* Bi3Ga3Au4 (P3m1, no. 156): r2SCAN average volume per atom 23.5 Å³/atom
* IrNi (I41/amd): HSE06 ΔEf 0.08 eV per atom